Computed values

trigonal NiRbAsCl₆ (space group P312) was studied in r2SCAN+U+rVV10, where its me* (∥ ab) equals 23 m_e and its c-axis electron effective mass equals 24 m_e. monoclinic SiO₂ (space group C2/m) was studied in r2SCAN, where its electron effective mass at 9° from the normal to the ab plane equals 0.57 m_e, its effective mass of electrons at an angle of 9° to the crystallographic a axis equals 0.60 m_e and its b-axis electron effective mass equals 0.69 m_e. In experiments on SiO2 (amorphous), the electron mass is 0.5 m_e (film, tunnelling effective mass, thermally grown thin oxide, Fowler-Nordheim tunnelling). Within r2SCAN+rVV10, K6O2S (space group C2/m) is found to have an effective mass of electrons at an angle of 2° to the crystallographic a axis of 0.44 m_e, a b-axis electron effective mass of 0.46 m_e and an electron effective mass at 2° from the normal to the ab plane of 0.49 m_e. monoclinic PuCaSr₂O₆ (space group P2₁/c) was studied in r2SCAN, where its c-axis electron effective mass equals 13 m_e, its b-axis electron effective mass equals 21 m_e and its me* (⊥ bc) equals 22 m_e.